Computed values

With DFT (r2SCAN), we obtain for monoclinic ordered PtGe$_{0.5}$Si$_{0.5}$ (P2$_1$/c, no. 14) a formation energy of -0.59 eV/atom.
With r2SCAN+rVV10, we obtain for rhombohedral ordered SrTe$_{0.5}$Se$_{0.5}$ (R-3m, no. 166) a formation energy of -2.20 eV/atom.